Simulation summary

When Bi substituting for Sn in HfSnS4 in C2/m (1 in 6) is calculated with r2SCAN+D3(BJ), the a is 11.91 Å, the unit-cell edge length b is 3.663 Å, the cell length c is 6.449 Å, the average nearest-neighbor distance at the 6-coordinate dopant site is 2.734 Å and the atomic volume change ΔΩ/Ω_0 is 0.263 %.
We ran r2SCAN on Se substituting for Cl in Cs2NaFeCl6 in I4/mmm (1 in 18) and found that its substitution energy E_sub is 2.84 eV.
We ran LDA on KNaHg₂Br₆ in R3̄ and found that its electron effective mass is 0.45 mₑ.
We ran PBEsol on a lead substitutional on calcium in CaCu₃Se₃ in R3̄ (1 of 4 replaced) and found that its N(E) within ~0.4 eV of E_F is 0.565 states/eV per atom.
We ran PBEsol on Hf2TiNi in P4/mmm and found that its atomic volume is 17.1 A^3/atom.
We ran optB88-vdW on a neutral missing tellurium atom in In₂AlTe₄ in I4̄2m (relative to the pure elements, supercell of 28 atoms) and found that its formation enthalpy is 0.78 eV.
We ran rev-vdW-DF2 on a sheet of LuH2Br in R-3m (1 layer) and found that its VBM depth below vacuum is 4.84 eV.
When Rh₂AsSb in P2₁/c is calculated with r2SCAN, the atomic volume is 17.1 A^3/atom.
When a titanium substitutional on vanadium in K₃VO₈ in I4̄2m (1 of 4 replaced) is calculated with HSE06 (remark: doubtful), the calculated largest energy gap near the Fermi level is 2.170 eV.
We ran r2SCAN on SrNiCuGa in R3m and found that its N(E) within ~0.4 eV of E_F is 0.510 states/eV per atom.
We ran PBEsol on a (112̄0)-oriented surface of NiCu₃ in P6̄m2 (film thickness 6.2 Å) and found that its avg. NN distance r_NN is 2.409 Å, its geometric slab thickness excluding atomic radii is 4.890 Å and its shortest nearest-neighbor distance is 2.313 Å.
When a (010)-oriented surface of CaZnTeO₅ in C2/c (film thickness 9.2 Å) is calculated with HSE06, the surface energy is 1.72 J/m2.
We ran SevenNet-l3i5 (machine-learned potential) on SrCuMnSe₃ in P2₁/m and found that its bulk modulus is 44 GPa.
When Sc₂BiSbS₄ in C2 is calculated with PET-OMAD-S (machine-learned potential), the atomic volume is 23.4 A^3/atom.
We ran PBEsol on Hg₂NiTeO₆ in R3̄ (remark: not the ground state) and found that its N(E) within ~0.4 eV of E_F is 0.276 states/eV per atom, its spin polarization near E_F is -58.44 % and its maximum spin magnetic moment on a single atom is 1.552 Bohr magnetons.
We ran r2SCAN+SOC on Nb₂Mo₃Si₁₀ in Fmmm and found that its formation enthalpy is -0.44 eV atom⁻¹.
We ran TM on a neutral missing indium atom in Mg₆In₂N in Fm3̄m (simulation box of 72 atoms) and found that its N(E) within ~0.4 eV of E_F is 0.384 states/eV per atom.
When a neutral O vacancy in Sc2Ti2Sn2O in I4/mmm (35-atom cell) is calculated with r2SCAN, the N(E) within ~0.4 eV of E_F is 0.882 states/eV per atom.
We ran HSE06 on K₂UBr₆ in Fm3̄m (remark: doubtful: it includes the strain energy of another functional's geometry) and found that its formation enthalpy is -1.76 eV atom⁻¹.
When a germanium substitutional on arsenic (site 2 of 3) in Sr₂MgCu₃As₄ in P4̄m2 (1 of 16 replaced) is calculated with vdW-DF-cx, the N(E) within ~0.4 eV of E_F is 0.185 states/eV per atom.
We ran HSE06 on a (110)-oriented surface of MgMnRhPt in F4̄3m (film thickness 6.5 Å) and found that its N(E) within ~0.2 eV of E_F is 0.338 states/eV per atom, its spin polarization near E_F is -15.48 % and its maximum spin magnetic moment on a single atom is 4.385 Bohr magnetons.
When a (100) film of PdF4 (about 12 Å thick, with Br for the outermost F) is calculated with vdW-DF3-opt2, the VBM depth below vacuum is 7.58 eV.
When a neutral missing thallium atom in CaTl₂Br₄ in P1̄ (relative to the pure elements, supercell of 35 atoms) is calculated with r2SCAN (remark: doubtful: it includes the strain energy of another functional's geometry), the formation enthalpy is 2.58 eV.
When the (11-20) surface of HoTlS2 in R-3m (4.0 Å film) is calculated with PBEsol (remark: not the ground state), the magnetic moment is 1.00 μB per atom.